Calculated properties

1. α-Al2O3 (R-3c), Bi on Al's site, charge +1, spin 1/2, about C3 symmetry, nucleus: Bi with 6 O at 2.08 to 2.22 Å, part of the defect and with the most spin: r2SCAN on HSE06 geometries (remark: the isotropic part lacks core polarization) isotropic ²⁰⁹Bi hyperfine coupling a 29891 MHz, axial ²⁰⁹Bi hyperfine coupling b (A∥ = a + 2b) 35.0 MHz